When Ca3Ge2P4 (P21/c, No. 14) is calculated with HSE06+SOC, the undoped carriers of each sign (900 K) is 1.9e+16 per cm³.
When Ca5As3F (I4/mcm, No. 140) is calculated with r2SCAN+SOC, the undoped carriers of each sign (600 K) is 2.7e+14 per cm³ and the undoped carriers of each sign (900 K) is 3.8e+16 per cm³.
We ran r2SCAN+SOC on CdIn2SnAs4 (I-42m) (remark: The undoped crystal's own electrons and holes change the coefficient by 10 μV/K or more up to 10¹⁹ per cm³ at 300 K, up to 10¹⁹ at 600 K and up to 10²⁰ at 900 K, and the second set's often at heavier doping and lower temperature too. Those values, of which some even have their sign reversed, hang on the gap, and on giving electrons and holes the same relaxation time. r2SCAN usually makes a gap too narrow. HSE06 gives these bands a gap of 0.30 eV) and found that its undoped carriers of each sign (300 K) is 2.5e+17 per cm³, its undoped carriers of each sign (600 K) is 1.3e+18 per cm³ and its undoped carriers of each sign (900 K) is 3.8e+18 per cm³.
We ran r2SCAN+SOC on Ag6MgF8 (R-3, No. 148) (remark: The undoped crystal's own electrons and holes change the coefficient by 10 μV/K or more up to 10¹⁸ per cm³ at 600 K and up to 10²⁰ at 900 K, and the second set's often at heavier doping and lower temperature too. Those values, of which some even have their sign reversed, hang on the gap, and on giving electrons and holes the same relaxation time. r2SCAN usually makes a gap too narrow. HSE06 gives these bands a gap of 2.28 eV; The holes are so heavy that they may hop rather than move in bands, which the calculation assumes) and found that its undoped carriers of each sign (600 K) is 3.8e+16 per cm³ and its undoped carriers of each sign (900 K) is 1.5e+18 per cm³.
We ran HSE06+SOC on Cd3O2S (Cc, No. 9) and found that its undoped carriers of each sign (600 K) is 4.8e+14 per cm³ and its undoped carriers of each sign (900 K) is 4.2e+16 per cm³.
We ran HSE06+SOC on Ag3O (P-31m, No. 162) and found that its undoped carriers of each sign (300 K) is 1.5e+19 per cm³, its undoped carriers of each sign (600 K) is 5.1e+19 per cm³ and its undoped carriers of each sign (900 K) is 1e+20 per cm³.
When CdZnTeSe (I212121, No. 24) is calculated with r2SCAN+SOC (remark: The undoped crystal's own electrons and holes change the coefficient by 10 μV/K or more up to 10¹⁸ per cm³ at 900 K, and the second set's often at heavier doping and lower temperature too. Those values hang on the gap, and on giving electrons and holes the same relaxation time. r2SCAN usually makes a gap too narrow. HSE06 gives these bands a gap of 1.41 eV), the undoped carriers of each sign (600 K) is 6.7e+14 per cm³ and the undoped carriers of each sign (900 K) is 3.7e+16 per cm³.
When KCuHfS3 (Cmcm, No. 63) is calculated with HSE06+SOC, the undoped carriers of each sign (900 K) is 5.8e+15 per cm³.